Simulation summary

- Zn3In2Te6 (space group C2): HSE06 calculated bandgap energy 1.6 eV
- Hf4N3 (space group R3m): r²SCAN, harmonic max. phonon freq. (r2SCAN) 569 1/cm, r2SCAN frequency of the softest cell-doubling mode (imaginary shown as negative) 25 1/cm, ratio of the upper to the lower edge of the first phononic band gap (r2SCAN, 1 if gapless) 2.114
- La3Mo2O10 (space group P1): r²SCAN+U (remark: without LO-TO splitting) highest Γ-point phonon frequency 838 1/cm
- α-GaTe (20-1): r²SCAN+rVV10 ionisation energy 5.2 eV [expt.: GaTe (C2/m): ionisation energy = 4.95 eV]
- ordered Cd0.75Zn0.25S (space group I-42m): r2SCAN ρ_calc 4.64 g/cm³, ΔE vs. competing phases 9 meV/atom, crystal binding energy relative to isolated atoms 2.91 eV per atom
- AgCdAlTe3 (space group Cm): r²SCAN+rVV10 G-modulus 15 GPa, modulus of elasticity 40 GPa
- ScInTe3 (space group R3m): HSE06 calculated minimum vertical gap between the valence and conduction bands 1.30 eV, ρ_calc 5.28 g/cm³, ΔE vs. competing phases 12 meV/atom
- CrP2O7 (space group P21): HSE06 calculated bandgap energy 2.1 eV
- Sr2PdHg (space group Fm-3m): r²SCAN+rVV10 net spin moment 0.0 μB/atom
- MgBeS2 (space group I-42d): r2SCAN max. principal κL (300 K, BTE, r2SCAN) 25.51 W/mK, κL(isotopically pure)/κL(natural) − 1 (r2SCAN, 300 K) 3.59 %
- CaZnF4 (space group I41/a): r²SCAN, harmonic max. phonon freq. (r2SCAN) 523 1/cm, r2SCAN frequency of the softest cell-doubling mode (imaginary shown as negative) 32 1/cm, high-to-low edge ratio of the lowest-lying vibrational band gap at the r2SCAN level (1 if no gap opens) 1.02, square root of the one-axis MSD of fluorine atoms at 0 K calculated with the r²SCAN functional 0.0671 angstrom, average F-projected phonon frequency (r2SCAN) 279.6 1/cm, fluorine mean force constant ⟨F⟩ calculated with r2SCAN 107 N/m
- Zr4AlGe (space group I422): r2SCAN K0 115 GPa
- antiperovskite Fe3RhN: r2SCAN E_f -0.1 eV per atom
- HfNi2 (space group I4/mmm): r2SCAN E_f -0.4 eV per atom
- Sc4GeTe3 (space group Pm-3m): r²SCAN, intrinsic part, bands filled at 300 K σSH (r2SCAN) -30 ħ/e S/cm, r2SCAN spin Hall conductivity with spin polarization parallel to the spin current 0 ħ/e S/cm
- NiMnFeS4 (space group Imma), (101) surface: r2SCAN surface energy 0.8 J m⁻²